First-principles data

When the gas-phase reaction BCl2(NCO) → BCl2 + NCO is calculated with CCSD(T)//PBE0-D3(BJ) (remark: not checked against measurements), the ΔH_diss(298 K) of the bond is 546.5 kJ mol⁻¹.
When the gas-phase reaction CoCl2(NHMe2) → CoCl2 + HNMe2 is calculated with ωB97M-V//PBE0-D3(BJ) (remark: this method missed its lab check), the ΔH_diss(298 K) of the bond is 119.9 kJ mol⁻¹, the ΔG_rxn at 298 K and 1 bar is 78 kJ mol⁻¹, the ΔG_rxn at 500 K and 1 bar is 49 kJ mol⁻¹ and the ΔG_rxn at 700 K and 1 bar is 19 kJ mol⁻¹.
When the gas-phase reaction Sb(tBu)3 → Sb(tBu)2 + tBu is calculated with ωB97M(2)//PBE0-D3(BJ), the ΔH_diss(298 K) of the bond is 206.7 kJ mol⁻¹.
We ran CCSD(T)//PBE0-D3(BJ) on the gas-phase reaction LaPhCl2 → LaCl2 + Ph (remark: not checked against measurements) and found that its ΔH_diss(298 K) of the bond is 331.3 kJ mol⁻¹.
When the gas-phase reaction IrCp(CO)(OH2) → IrCp(OH2) + CO is calculated with ωB97M-V//PBE0-D3(BJ) (remark: not checked against measurements), the ΔH_diss(298 K) of the bond is 258.6 kJ mol⁻¹, the ΔG_rxn at 298 K and 1 bar is 206 kJ mol⁻¹, the ΔG_rxn at 500 K and 1 bar is 171 kJ mol⁻¹ and the ΔG_rxn at 700 K and 1 bar is 135 kJ mol⁻¹.
We ran ωB97M(2)//PBE0-D3(BJ) on the gas-phase reaction ZrFCl3 → ZrFCl2 + Cl (remark: not checked against measurements) and found that its ΔH_diss(298 K) of the bond is 477.7 kJ mol⁻¹.
When the gas-phase reaction BF3(NCMe) → BF3 + MeCN (NCMe: acetonitrile) is calculated with ωB97M-V//PBE0-D3(BJ) (remark: this method missed its lab check), the ΔH_diss(298 K) of the bond is 29.2 kJ mol⁻¹, the ΔG_rxn at 298 K and 1 bar is -11 kJ mol⁻¹, the ΔG_rxn at 500 K and 1 bar is -41 kJ mol⁻¹ and the ΔG_rxn at 700 K and 1 bar is -70 kJ mol⁻¹.
When the gas-phase reaction B(NMe2)2(OiPr) → B(NMe2)(OiPr) + NMe2 is calculated with CCSD(T)//PBE0-D3(BJ) (remark: not checked against measurements), the ΔH_diss(298 K) of the bond is 453.7 kJ mol⁻¹.
When the gas-phase reaction In(CF3)Cl2 → InCl2 + CF3 is calculated with ωB97M(2)//PBE0-D3(BJ) (remark: not checked against measurements), the ΔH_diss(298 K) of the bond is 231.0 kJ mol⁻¹.
We ran ωB97M-V//PBE0-D3(BJ) on the gas-phase reaction RuCl4 → RuCl3 + Cl (remark: not checked against measurements; a ground state's spin is unsure) and found that its ΔH_diss(298 K) of the bond is 232.9 kJ mol⁻¹, its ΔG_rxn at 298 K and 1 bar is 187 kJ mol⁻¹, its ΔG_rxn at 500 K and 1 bar is 154 kJ mol⁻¹ and its ΔG_rxn at 700 K and 1 bar is 121 kJ mol⁻¹.
When the gas-phase reaction InCl2(NEt2) → InCl2 + NEt2 is calculated with CCSD(T)//PBE0-D3(BJ) (remark: not checked against measurements), the ΔH_diss(298 K) of the bond is 240.4 kJ mol⁻¹.
We ran CCSD(T)//PBE0-D3(BJ) on the gas-phase reaction MoF → Mo + F and found that its ΔH_diss(298 K) of the bond is 459.5 kJ mol⁻¹.
We ran CCSD(T)//PBE0-D3(BJ) on the gas-phase reaction P(vinyl)Cl2 → PCl2 + vinyl (remark: not checked against measurements) and found that its ΔH_diss(298 K) of the bond is 326.8 kJ mol⁻¹.
When the gas-phase reaction Ta(NtBu)(OiPr)3 → Ta(NtBu)(OiPr)2 + OiPr is calculated with PBE0-D3(BJ) (remark: not checked against measurements), the ΔH_diss(298 K) of the bond is 470.0 kJ mol⁻¹ and the reaction entropy at 298 K and 1 bar is 228 J/(mol K).
When the gas-phase reaction SePh2 → SePh + Ph is calculated with ωB97M-V//PBE0-D3(BJ) (remark: not checked against measurements), the ΔH_diss(298 K) of the bond is 304.2 kJ mol⁻¹, the ΔG_rxn at 298 K and 1 bar is 251 kJ mol⁻¹, the ΔG_rxn at 500 K and 1 bar is 213 kJ mol⁻¹ and the ΔG_rxn at 700 K and 1 bar is 175 kJ mol⁻¹.
We ran r²SCAN-D4//PBE0-D3(BJ) on the gas-phase reaction TeH(iPr) → TeH + iPr (remark: spin-orbit coupling is treated only roughly) and found that its ΔH_diss(298 K) of the bond is 181.4 kJ mol⁻¹.
When the gas-phase reaction NbF4(NiPr2) → NbF4 + NiPr2 is calculated with r²SCAN-D4//PBE0-D3(BJ) (remark: not checked against measurements), the ΔH_diss(298 K) of the bond is 299.5 kJ mol⁻¹.
When the gas-phase reaction AsCl2(OiPr) → AsCl2 + OiPr is calculated with PBE0-D3(BJ) (remark: not checked against measurements), the ΔH_diss(298 K) of the bond is 301.9 kJ mol⁻¹ and the reaction entropy at 298 K and 1 bar is 190 J/(mol K).
When the gas-phase reaction Ti(OMe)4(thf) → Ti(OMe)4 + THF (thf: tetrahydrofuran) is calculated with ωB97M-V//PBE0-D3(BJ) (remark: not checked against measurements), the ΔH_diss(298 K) of the bond is 45.0 kJ mol⁻¹, the ΔG_rxn at 298 K and 1 bar is -11 kJ mol⁻¹, the ΔG_rxn at 500 K and 1 bar is -48 kJ mol⁻¹ and the ΔG_rxn at 700 K and 1 bar is -83 kJ mol⁻¹.
We ran r²SCAN-D4//PBE0-D3(BJ) on the gas-phase reaction Ti(CF3)(NMe2)3 → Ti(CF3)(NMe2)2 + NMe2 (remark: not checked against measurements; a species has a lower, rearranged form) and found that its ΔH_diss(298 K) of the bond is 351.1 kJ mol⁻¹.
When the gas-phase reaction BH2(OEt) → BH2 + OEt is calculated with CCSD(T)//PBE0-D3(BJ) (remark: not checked against measurements), the ΔH_diss(298 K) of the bond is 588.4 kJ mol⁻¹.
When the gas-phase reaction AlH3(NEtMe2) → AlH3 + NEtMe2 is calculated with r²SCAN-D4//PBE0-D3(BJ) (remark: this method missed its lab check), the ΔH_diss(298 K) of the bond is 136.6 kJ mol⁻¹.
When the gas-phase reaction ZnMe2(py) → ZnMe2 + pyridine (py: pyridine) is calculated with ωB97M(2)//PBE0-D3(BJ) (remark: not checked against measurements), the ΔH_diss(298 K) of the bond is 40.8 kJ mol⁻¹.
When the gas-phase reaction Co(C2Me2)(CO)2(NO) → Co(CO)2(NO) + butyne (C2Me2: 2-butyne, butyne: 2-butyne) is calculated with ωB97M(2)//PBE0-D3(BJ) (remark: this method missed its lab check; the functionals disagree widely; far from the other functionals), the ΔH_diss(298 K) of the bond is 177.2 kJ mol⁻¹.